Computed values

We ran DFT-PBEsol on a neutral Co-on-Sn antisite (6-fold site) in Co3Sn2S2 (R-3m) (28-atom cell, from the pure elements) and found that its E_f is 2.67 eV.